Calculated properties

compound, system, theory, remark, result
wz-AlN with a cation-site Sc concentration of 8.33%, "(0001) film, -2% biaxial strain, Al44Sc4N48 SQS cell, homogeneous polarization switching via the h-BN-like structure", r²SCAN+rVV10, this method missed its lab check; real films switch at far lower fields, intrinsic coercive field from the path's steepest slope (forward) 43.4 MV/cm; intrinsic coercive field from the path's steepest slope (backward) 43.4 MV/cm
hydroxylated α-quartz SiO2(0001) (9.7 geminal OH/nm²), "surface O atom (bonded to Si, and to O of the adsorbate; 1.8 Å below the adsorbate-free surface's top heavy atom) beside adsorbed atomic O, 0.70 nm⁻² coverage", r²SCAN on r²SCAN+rVV10 geometries, "at best metastable, as a reacted form is lower; a bond of the surface opens; less sure, as electrons probably drifted into a level that the hole pulls down", "Bader charge of O (with the core hole, counting its charge) -0.47 e"
"Mg-substituted InP (F-43m, In-site dopant fraction 6.25%, dopant concentration 1.2×10²¹ cm⁻³)", "without spin-orbit coupling, r2SCAN+rVV10 cell size and shape kept as before doping, periodically spaced neutral dopants", LAK on r²SCAN geometries, the same calculation in HSE06 missed its lab check, rise of the absorption edge (undoped host with as many holes in rigid bands) 0.461 eV; optical effective mass (undoped host with as many holes in rigid bands) 0.575 m_e; unscreened plasma energy (undoped host with as many holes in rigid bands) 1.71 eV
AlClF2(ads) → AlClF(ads) + F(ads) on RhAl(110) with mixed Al/Rh termination, -, optB88-vdW//rev-vdW-DF2, this method puts whole depositions too far uphill, reaction energy (each species adsorbed separately) 0.51 eV
polar orthorhombic (Pca21) HfO2 with Mg on 9.38% of the cation sites and compensating vacancies on 4.69% of the O sites, "stress-free, one quasi-random Hf29Mg3O61 cell", HSE, -, mean static permittivity (at fixed strain) 21.7; static permittivity along the long axis a (at fixed strain) 18.3; static permittivity along b (at fixed strain) 22.1; static permittivity along the polar axis c (at fixed strain) 24.8
Mo_4 cluster adsorbed on Mo(110), not reacted with the substrate, r²SCAN+rVV10, this method missed its lab check, energy of the heaped or upright form less the flat-lying form 2.34 eV
GeCl4 adsorbed on silicon (100)-(2×1) terminated with one H per dimer atom, "not dissociated, surface concentration 0.85E14 cm-2", ωB97M-V//r²SCAN+rVV10, "not checked against measurements; at best metastable, as a reacted form is lower in r2SCAN+rVV10", adsorption energy (negative if bound) -0.44 eV
amorphous InGaZnO_x (In/Ga/Zn molar ratio 1/3/6), "Zn atom (bonded to 4 O; 3.39 Å from the defect) at an O vacancy (charge 0; the missing O was bonded to 2 Ga and 2 Zn; nearest metals Ga at 1.4 Å, Ga at 1.6 Å, Zn at 2.1 Å, Zn at 2.5 Å and Zn at 3.3 Å)", HSE06 on r²SCAN geometries, such values missed their lab check; a learned potential made the glass, quadrupole coupling C_Q of ⁶⁷Zn 25.2 MHz
t-Hf0.5Zr0.5O2 (P42/nmc), "zero stress, one Hf16Zr16O64 special quasirandom structure (SQS)", r²SCAN, not checked against measurements, mean optical permittivity 4.91
dissociative electron attachment to gas-phase CClBrI2 yielding Cl⁻ and CBrI2, -, PBE0-D3(BJ)//ωB97X-D3(BJ), not checked against measurements, thermochemical threshold energy at 0 K -0.78 eV
amorphous InGaZnO_x (In/Ga/Zn molar ratio 4/2/3), "O atom (bonded to 2 Ga and 1 Zn at 1.82 to 1.96 Å), no defects, quench #4", r²SCAN with semicore states, such values missed their lab check; a learned potential made the glass, quadrupole coupling C_Q of ¹⁷O 4.85 MHz
uncovered (0001) face of ruthenium, "surface Ru atom (bonded to H and 9 Ru, and to Si of the adsorbate; 0.1 Å above the adsorbate-free surface's top heavy atom) beside reacted SiHCl3 (split into Cl2Si (on Ru), H (on Ru) and Cl (on Ru)), 0.99 nm⁻² coverage", r²SCAN ΔSCF on r²SCAN+rVV10 geometries, "its lab check passed, but had no case like this; other products may be lower", "core-level Ru 3d5/2 binding energy (from the Fermi level, calibrated to one measured line) 279.65 eV; core-level Ru 3d5/2 binding-energy shift (relative to the substrate's own line) -0.35 eV; initial-state part of the Ru 3d5/2 shift (relative to the substrate's own line) -0.38 eV; final-state (screening) part of the Ru 3d5/2 shift (relative to the substrate's own line) 0.03 eV"